{"formula": "trigonal AuInTe2", "sg": "P3m1, No. 156", "xc": "DFT-LDA", "remark": "doubtful", "mean Fermi velocity ⟨vF⟩ [10⁵ m/s]": 3.154}
{"formula": "dhcp La", "sg": "P63/mmc", "xc": "GGA-PBE", "remark": "doubtful", "mean Fermi velocity ⟨vF⟩ [10⁵ m/s]": 2.350}
{"formula": "hexagonal close-packed Re", "xc": "r²SCAN", "remark": "doubtful", "mean Fermi velocity ⟨vF⟩ [10⁵ m/s]": 5.157}
{"formula": "L12 LaPd3", "sg": "Pm-3m", "xc": "GGA-PBEsol", "mean Fermi velocity ⟨vF⟩ [10⁵ m/s]": 7.244}
{"formula": "cubic Cu3Ni", "sg": "Pm-3m, No. 221", "xc": "r²SCAN", "remark": "doubtful", "mean Fermi velocity ⟨vF⟩ [10⁵ m/s]": 5.212}
{"formula": "Ti2PtAu", "sg": "P4/mmm", "xc": "WC", "remark": "doubtful", "mean Fermi velocity ⟨vF⟩ [10⁵ m/s]": 3.272}
{"formula": "cubic ordered Ta0.5Nb0.5Tc", "sg": "Fm-3m, No. 225", "xc": "LDA (VWN)", "mean Fermi velocity ⟨vF⟩ [10⁵ m/s]": 5.118}
{"formula": "hcp Rh", "xc": "GGA-PBE", "remark": "doubtful", "mean Fermi velocity ⟨vF⟩ [10⁵ m/s]": 3.670}
{"formula": "MgCd", "sg": "Pmma", "xc": "DFT-LDA", "remark": "doubtful", "mean Fermi velocity ⟨vF⟩ [10⁵ m/s]": 9.299}
{"formula": "WC-type VN", "sg": "P-6m2", "xc": "GGA-PBE", "mean Fermi velocity ⟨vF⟩ [10⁵ m/s]": 2.424}
{"formula": "1T-PtSSe", "xc": "PBE+D3(BJ)", "mean Fermi velocity ⟨vF⟩ [10⁵ m/s]": 4.107}
{"formula": "B2 PdCu", "sg": "Pm-3m, No. 221", "xc": "r²SCAN", "mean Fermi velocity ⟨vF⟩ [10⁵ m/s]": 4.157}